{"formula": "zinc-blende GaAs", "sg": "F-43m", "case": "Sn migration by the vacancy mechanism, path: the lowest for long-range travel, on Ga's site, paired with a vacancy of Ga, charge -2", "xc": "r²SCAN", "remark": "a rival form or path lies close; this method missed its lab check", "migration barrier at a hydrostatic volumetric strain of -1.5% [eV]": 2.176, "migration barrier at a hydrostatic volumetric strain of +1.5% [eV]": 2.146, "lowest migration barrier over all orientations under -2% biaxial strain in the (001) plane [eV]": 2.023, "lowest migration barrier over all orientations under +2% biaxial strain in the (001) plane [eV]": 1.982, "diffusion barrier for the most favourable orientation under uniaxial [110] loading, strain -1% [eV]": 2.112, "diffusion barrier for the most favourable orientation under uniaxial [110] loading, strain +1% [eV]": 2.128}
{"formula": "wurtzite AlN", "sg": "P63mc", "case": "C hopping between interstitial positions, path: the lowest for long-range travel within one plane, charge +2", "xc": "r²SCAN", "remark": "a rival form or path lies close; not checked against measurements", "migration barrier at a hydrostatic volumetric strain of -1.5% [eV]": 1.320, "migration barrier at a hydrostatic volumetric strain of +1.5% [eV]": 1.472, "migration energy at -2% biaxial strain in the (001) plane [eV]": 1.113, "migration energy at +2% biaxial strain in the (001) plane [eV]": 1.635, "diffusion barrier for the most favourable orientation under uniaxial [100] loading, strain -1% [eV]": 1.269, "diffusion barrier for the most favourable orientation under uniaxial [100] loading, strain +1% [eV]": 1.376}
{"formula": "fcc Ir", "sg": "Fm-3m", "case": "V migration by the vacancy mechanism, path: the lowest for long-range travel, on Ir's site, paired with a vacancy of Ir", "xc": "GGA-PBEsol", "remark": "a rival form or path lies close; this method missed its lab check", "migration barrier at a hydrostatic volumetric strain of -1.5% [eV]": 2.752, "migration barrier at a hydrostatic volumetric strain of +1.5% [eV]": 2.537, "lowest migration barrier over all orientations under -2% biaxial strain in the (111) plane [eV]": 2.743, "lowest migration barrier over all orientations under +2% biaxial strain in the (111) plane [eV]": 2.272, "diffusion barrier for the most favourable orientation under uniaxial [100] loading, strain -1% [eV]": 2.607, "diffusion barrier for the most favourable orientation under uniaxial [100] loading, strain +1% [eV]": 2.494}
{"formula": "bcc Ta", "case": "Ta vacancy (V_Ta) diffusion, path: a nearest-neighbour hop", "xc": "GGA-PBEsol", "remark": "this method missed its lab check", "migration barrier at a hydrostatic volumetric strain of -1.5% [eV]": 0.728, "migration barrier at a hydrostatic volumetric strain of +1.5% [eV]": 0.714, "lowest migration barrier over all orientations under -2% biaxial strain in the (110) plane [eV]": 0.635, "lowest migration barrier over all orientations under +2% biaxial strain in the (110) plane [eV]": 0.589, "diffusion barrier for the most favourable orientation under uniaxial [100] loading, strain -1% [eV]": 0.720, "diffusion barrier for the most favourable orientation under uniaxial [100] loading, strain +1% [eV]": 0.718}
{"formula": "ordered Hf0.5Zr0.5O2", "sg": "Pc", "case": "N hopping between interstitial positions, an ordered alloy, path: the lowest for long-range travel along one line, charge -3", "xc": "r²SCAN", "remark": "a rival form or path lies close; not checked against measurements", "migration barrier at a hydrostatic volumetric strain of -1.5% [eV]": 1.207, "migration barrier at a hydrostatic volumetric strain of +1.5% [eV]": 1.332, "migration energy at +2% biaxial strain in the (001) plane [eV]": 1.609, "hopping barrier at ε = -1% under uniaxial stress σ ∥ [100] [eV]": 1.195, "hopping barrier at ε = +1% under uniaxial stress σ ∥ [100] [eV]": 1.347}
{"formula": "diamond cubic Si", "sg": "Fd-3m", "case": "Mo migration by the interstitial mechanism, path: the lowest for long-range travel, charge 0", "xc": "r²SCAN", "remark": "a change of spin could lower the barrier; this method missed its lab check", "migration barrier at a hydrostatic volumetric strain of -1.5% [eV]": 2.368, "migration barrier at a hydrostatic volumetric strain of +1.5% [eV]": 2.095, "lowest migration barrier over all orientations under -2% biaxial strain in the (001) plane [eV]": 2.379, "lowest migration barrier over all orientations under +2% biaxial strain in the (001) plane [eV]": 1.945, "diffusion barrier for the most favourable orientation under uniaxial [110] loading, strain -1% [eV]": 2.251, "diffusion barrier for the most favourable orientation under uniaxial [110] loading, strain +1% [eV]": 2.154}
{"formula": "BN", "sg": "F-43m", "case": "Ru hopping between interstitial positions, path: the lowest for long-range travel, charge +1", "xc": "r²SCAN", "remark": "a rival form or path lies close; not checked against measurements", "migration barrier at a hydrostatic volumetric strain of -1.5% [eV]": 2.233, "migration barrier at a hydrostatic volumetric strain of +1.5% [eV]": 2.348, "lowest migration barrier over all orientations under -2% biaxial strain in the (001) plane [eV]": 2.347, "lowest migration barrier over all orientations under +2% biaxial strain in the (001) plane [eV]": 2.487, "diffusion barrier for the most favourable orientation under uniaxial [110] loading, strain -1% [eV]": 2.342, "diffusion barrier for the most favourable orientation under uniaxial [110] loading, strain +1% [eV]": 2.298}
{"formula": "C", "sg": "Fd-3m", "case": "K hopping between interstitial positions, path: the lowest for long-range travel, charge +1", "xc": "r²SCAN", "remark": "this method missed its lab check", "migration barrier at a hydrostatic volumetric strain of -1.5% [eV]": 2.467, "migration barrier at a hydrostatic volumetric strain of +1.5% [eV]": 2.309, "lowest migration barrier over all orientations under -2% biaxial strain in the (001) plane [eV]": 2.298, "lowest migration barrier over all orientations under +2% biaxial strain in the (001) plane [eV]": 2.084, "diffusion barrier for the most favourable orientation under uniaxial [110] loading, strain -1% [eV]": 2.431, "diffusion barrier for the most favourable orientation under uniaxial [110] loading, strain +1% [eV]": 2.279}
{"formula": "hexagonal La2O3", "case": "Ga hopping between interstitial positions, path: the lowest for long-range travel within one plane, charge +1", "xc": "r²SCAN", "remark": "a rival form or path lies close; not checked against measurements", "migration barrier at a hydrostatic volumetric strain of -1.5% [eV]": 1.845, "diffusion barrier for the most favourable orientation under uniaxial [100] loading, strain -1% [eV]": 1.613, "diffusion barrier for the most favourable orientation under uniaxial [100] loading, strain +1% [eV]": 1.620}
{"formula": "alpha-GaN", "case": "diffusion of Ga-site Ge via Ga vacancies, path: the lowest for long-range travel within one plane, charge -2", "xc": "r²SCAN", "remark": "a rival form or path lies close; not checked against measurements", "migration barrier at a hydrostatic volumetric strain of -1.5% [eV]": 2.557, "migration barrier at a hydrostatic volumetric strain of +1.5% [eV]": 2.698, "migration energy at -2% biaxial strain in the (001) plane [eV]": 2.460, "migration energy at +2% biaxial strain in the (001) plane [eV]": 2.770, "diffusion barrier for the most favourable orientation under uniaxial [100] loading, strain -1% [eV]": 2.498, "diffusion barrier for the most favourable orientation under uniaxial [100] loading, strain +1% [eV]": 2.604}
{"formula": "hcp Ru", "sg": "P63/mmc", "case": "Ga migration by the vacancy mechanism, path: the lowest for long-range travel, on Ru's site, paired with a vacancy of Ru", "xc": "GGA-PBEsol", "remark": "a rival form or path lies close; this method missed its lab check", "migration barrier at a hydrostatic volumetric strain of -1.5% [eV]": 2.293, "migration barrier at a hydrostatic volumetric strain of +1.5% [eV]": 2.166, "migration energy at -2% biaxial strain in the (001) plane [eV]": 2.345, "migration energy at +2% biaxial strain in the (001) plane [eV]": 2.075, "diffusion barrier for the most favourable orientation under uniaxial [100] loading, strain -1% [eV]": 2.174, "diffusion barrier for the most favourable orientation under uniaxial [100] loading, strain +1% [eV]": 2.162}
{"formula": "monoclinic ZrO2", "sg": "P21/c", "case": "C hopping between interstitial positions, path: the lowest for long-range travel within one plane, charge -2", "xc": "r²SCAN", "remark": "a rival form or path lies close; not checked against measurements", "migration barrier at a hydrostatic volumetric strain of -1.5% [eV]": 1.909, "migration energy at +2% biaxial strain in the (001) plane [eV]": 1.639, "hopping barrier at ε = -1% under uniaxial stress σ ∥ [100] [eV]": 1.994}
{"formula": "theta-Al2O3", "case": "H hopping between interstitial positions, path: the lowest for long-range travel along one line, charge -1", "xc": "r²SCAN", "remark": "not checked against measurements", "migration barrier at a hydrostatic volumetric strain of -1.5% [eV]": 1.341, "migration barrier at a hydrostatic volumetric strain of +1.5% [eV]": 1.319, "migration energy at -2% biaxial strain in the (001) plane [eV]": 1.369, "migration energy at +2% biaxial strain in the (001) plane [eV]": 1.282, "hopping barrier at ε = -1% under uniaxial stress σ ∥ [100] [eV]": 1.229, "hopping barrier at ε = +1% under uniaxial stress σ ∥ [100] [eV]": 1.427}
{"formula": "sinoite (Si2N2O)", "case": "H hopping between interstitial positions, path: the lowest for long-range travel along one line, charge -1", "xc": "r²SCAN", "remark": "a rival form or path lies close; not checked against measurements", "migration barrier at a hydrostatic volumetric strain of -1.5% [eV]": 0.885, "migration barrier at a hydrostatic volumetric strain of +1.5% [eV]": 0.986, "migration energy at -2% biaxial strain in the (001) plane [eV]": 0.831, "migration energy at +2% biaxial strain in the (001) plane [eV]": 1.140, "hopping barrier at ε = -1% under uniaxial stress σ ∥ [100] [eV]": 0.865, "hopping barrier at ε = +1% under uniaxial stress σ ∥ [100] [eV]": 1.001}
{"formula": "monoclinic Ga2O3", "case": "Ag hopping between interstitial positions, path: the lowest for long-range travel along one line, charge +1", "xc": "r²SCAN", "remark": "not checked against measurements", "migration barrier at a hydrostatic volumetric strain of -1.5% [eV]": 0.092, "migration barrier at a hydrostatic volumetric strain of +1.5% [eV]": 0.102, "migration energy at -2% biaxial strain in the (001) plane [eV]": 0.128, "migration energy at +2% biaxial strain in the (001) plane [eV]": 0.072, "hopping barrier at ε = -1% under uniaxial stress σ ∥ [100] [eV]": 0.105, "hopping barrier at ε = +1% under uniaxial stress σ ∥ [100] [eV]": 0.092}
{"formula": "low quartz (SiO2)", "case": "Fe hopping between interstitial positions, path: the lowest for long-range travel along one line, charge +1", "xc": "r²SCAN", "remark": "the supercell may bias an open shell's anisotropy; not checked against measurements", "migration barrier at a hydrostatic volumetric strain of -1.5% [eV]": 0.113, "migration barrier at a hydrostatic volumetric strain of +1.5% [eV]": 0.138, "migration energy at -2% biaxial strain in the (001) plane [eV]": 0.104, "migration energy at +2% biaxial strain in the (001) plane [eV]": 0.159, "diffusion barrier for the most favourable orientation under uniaxial [100] loading, strain -1% [eV]": 0.104, "diffusion barrier for the most favourable orientation under uniaxial [100] loading, strain +1% [eV]": 0.139}
{"formula": "monoclinic HfO2", "case": "Br hopping between interstitial positions, path: the lowest for long-range travel within one plane, charge +1", "xc": "r²SCAN", "remark": "a rival form or path lies close; not checked against measurements", "migration barrier at a hydrostatic volumetric strain of -1.5% [eV]": 1.763, "migration barrier at a hydrostatic volumetric strain of +1.5% [eV]": 1.623, "migration energy at -2% biaxial strain in the (001) plane [eV]": 2.170, "hopping barrier at ε = -1% under uniaxial stress σ ∥ [100] [eV]": 1.701, "hopping barrier at ε = +1% under uniaxial stress σ ∥ [100] [eV]": 1.704}
{"formula": "Au", "sg": "Fm-3m", "case": "Mn migration by the vacancy mechanism, path: the lowest for long-range travel, on Au's site, paired with a vacancy of Au", "xc": "GGA-PBEsol", "remark": "a rival form or path lies close; this method missed its lab check", "migration barrier at a hydrostatic volumetric strain of -1.5% [eV]": 0.882, "migration barrier at a hydrostatic volumetric strain of +1.5% [eV]": 0.775, "lowest migration barrier over all orientations under -2% biaxial strain in the (111) plane [eV]": 0.872, "lowest migration barrier over all orientations under +2% biaxial strain in the (111) plane [eV]": 0.804, "diffusion barrier for the most favourable orientation under uniaxial [100] loading, strain -1% [eV]": 0.808, "diffusion barrier for the most favourable orientation under uniaxial [100] loading, strain +1% [eV]": 0.778}
{"formula": "argutite (GeO2)", "case": "Al hopping between interstitial positions, path: the lowest for long-range travel along one line, charge +3", "xc": "r²SCAN", "remark": "not checked against measurements", "migration barrier at a hydrostatic volumetric strain of -1.5% [eV]": 0.579, "migration barrier at a hydrostatic volumetric strain of +1.5% [eV]": 0.496, "migration energy at -2% biaxial strain in the (001) plane [eV]": 0.604, "migration energy at +2% biaxial strain in the (001) plane [eV]": 0.476, "diffusion barrier for the most favourable orientation under uniaxial [100] loading, strain -1% [eV]": 0.653, "diffusion barrier for the most favourable orientation under uniaxial [100] loading, strain +1% [eV]": 0.633}
{"formula": "zinc blende Si0.5Ge0.5", "sg": "F-43m", "case": "K hopping between interstitial positions, an ordered alloy, path: the lowest for long-range travel, charge +1", "xc": "r²SCAN", "remark": "a rival form or path lies close; not checked against measurements", "migration barrier at a hydrostatic volumetric strain of -1.5% [eV]": 1.493, "migration barrier at a hydrostatic volumetric strain of +1.5% [eV]": 1.439, "lowest migration barrier over all orientations under -2% biaxial strain in the (001) plane [eV]": 1.503, "lowest migration barrier over all orientations under +2% biaxial strain in the (001) plane [eV]": 1.410, "diffusion barrier for the most favourable orientation under uniaxial [110] loading, strain -1% [eV]": 1.407, "diffusion barrier for the most favourable orientation under uniaxial [110] loading, strain +1% [eV]": 1.386}
{"formula": "anatase TiO2", "sg": "I41/amd", "case": "Cl migration by the interstitial mechanism, path: the lowest for long-range travel within one plane, charge +1", "xc": "r²SCAN", "remark": "a rival form or path lies close; not checked against measurements", "migration barrier at a hydrostatic volumetric strain of -1.5% [eV]": 1.180, "migration barrier at a hydrostatic volumetric strain of +1.5% [eV]": 1.024, "migration energy at +2% biaxial strain in the (001) plane [eV]": 1.096, "diffusion barrier for the most favourable orientation under uniaxial [100] loading, strain -1% [eV]": 1.030, "diffusion barrier for the most favourable orientation under uniaxial [100] loading, strain +1% [eV]": 1.037}
{"formula": "Pt", "sg": "Fm-3m", "case": "F hopping between interstitial positions, path: the lowest for long-range travel", "xc": "GGA-PBEsol", "remark": "this method missed its lab check", "migration barrier at a hydrostatic volumetric strain of -1.5% [eV]": 0.706, "migration barrier at a hydrostatic volumetric strain of +1.5% [eV]": 0.688, "lowest migration barrier over all orientations under +2% biaxial strain in the (111) plane [eV]": 0.518, "diffusion barrier for the most favourable orientation under uniaxial [100] loading, strain -1% [eV]": 0.687, "diffusion barrier for the most favourable orientation under uniaxial [100] loading, strain +1% [eV]": 0.688}
{"formula": "diamond-cubic Ge", "case": "Cr hopping between interstitial positions, path: the lowest for long-range travel, charge +1", "xc": "r²SCAN", "remark": "this method missed its lab check", "migration barrier at a hydrostatic volumetric strain of -1.5% [eV]": 0.427, "migration barrier at a hydrostatic volumetric strain of +1.5% [eV]": 0.353, "lowest migration barrier over all orientations under -2% biaxial strain in the (001) plane [eV]": 0.458, "lowest migration barrier over all orientations under +2% biaxial strain in the (001) plane [eV]": 0.329, "diffusion barrier for the most favourable orientation under uniaxial [110] loading, strain -1% [eV]": 0.396, "diffusion barrier for the most favourable orientation under uniaxial [110] loading, strain +1% [eV]": 0.366}
{"formula": "4H-SiC", "sg": "P63mc", "case": "Al migration by the interstitial mechanism, path: the lowest for long-range travel within one plane, charge +1", "xc": "r²SCAN", "remark": "a rival form or path lies close; not checked against measurements", "migration barrier at a hydrostatic volumetric strain of -1.5% [eV]": 1.299, "migration barrier at a hydrostatic volumetric strain of +1.5% [eV]": 1.262, "migration energy at -2% biaxial strain in the (001) plane [eV]": 1.593, "migration energy at +2% biaxial strain in the (001) plane [eV]": 0.983, "diffusion barrier for the most favourable orientation under uniaxial [100] loading, strain -1% [eV]": 1.222, "diffusion barrier for the most favourable orientation under uniaxial [100] loading, strain +1% [eV]": 1.126}